First-principles data

When WAl (Pm-3m, no. 221) is calculated with optB88-vdW (remark: doubtful: it includes the strain energy of another functional's geometry), the ΔE relative to P4/nmm is 447.0 meV atom⁻¹.
We ran r²SCAN+D3(BJ) on LuSeF (P-6m2, no. 187) and found that its ΔE relative to P4/nmm is 6.06 meV atom⁻¹.